DFT results

gaseous VCp, name: (cyclopentadienyl)vanadium
functional: ωB97M-V without VV10//ωB97X-D3(BJ)
remark: not checked against measurements
average static electronic dipole polarizability: 24.9 Å^3

amorphous MoO₃ surface bearing 4.1 OH groups per square nanometer, a model of the native oxide on Mo metal, reaction O-H* + MoO2Cl2 → O-MoO2Cl* + HCl at a full inhibitor layer of 3-hexyne (bound by hexyne + H* → C6H11*; 2.7 per nm²), lateral cell area: 1.46 nm²
functional: HSE06-D3(BJ)//r²SCAN+rVV10
remark: not checked against measurements; one patch of a glass that a learned potential made; the separated products may be too high
overall reaction energy, separated reactants to separated products: 0.68 eV

hydrogen-occupied oxygen vacancy (one H) in a-In-Ga-Zn-O, metal atomic ratio In:Ga:Zn = 1:3:6, charge -1, H coordinated by Ga at 1.54 Å and Zn at 2.20 Å, nearest-neighbour O of H at 2.43 Å
functional: r2SCAN meta-GGA
remark: a learned potential made the glass; this method's wavenumbers just missed their lab check
frequency of the highest harmonic H mode: 1980 cm-1
Bader charge of the hydrogen atom: -0.39 e

AlPd in #198, randomly placed Al atoms on Pd sites, 6.2 defects per 100 lattice sites, i.e. 12% of the Pd sublattice
functional: r²SCAN on PBEsol geometries
Fermi-level DOS per atom: 0.25 states/(eV atom)

TaI₄* → TaI₃* + I* on the Al-terminated Al₃Ta(110) surface
functional: r²SCAN+rVV10//rev-vdW-DF2
remark: this method puts whole depositions too far uphill
reaction energy with each species adsorbed separately: -0.38 eV

wurtzite-type AlN with calcium substituted on 8.33% and silicon on 8.33% of the cation sites, Al₄₀Ca₄Si₄N₄₈ SQS (one configuration), (0001) film strained biaxially by 0%, homogeneous +P to -P or reverse switching through the layered hexagonal structure
functional: r²SCAN+rVV10
transition-state volume per cation: 19.12 Å^3
(c/a)_TS: 1.425
theoretical energy gap (at the transition state): 3.55 eV

N_2O≡Si dangling bond near the Si(001)/Si₂N₂O interface, 3.4 Å from interface 2 on the amorphous Si₂N₂O side
functional: HSE06 hybrid DFT
remark: one site in one model; one charge is only metastable; this method missed its lab check; includes rebonding
offset ΔQ of the potential energy minima in the configuration coordinate diagram, +1/-1: 8.7 amu^½ Å

N on O's site in amorphous In-Ga oxide (In:Ga = 1:1), at an O site originally bonded to Ga at 1.90 Å, Ga at 1.92 Å, In at 2.24 Å
functional: r2SCAN meta-GGA
remark: a learned potential made the glass; not checked against measurements, and a related check on crystals missed; a single hole may be bound too weakly; one site in one model; may include the glass's own relaxation; includes a lasting rearrangement of the glass
donor ionization energy (+/0): 0.68 eV
charge-state transition level (+/0) referenced to the VBM: 0.92 eV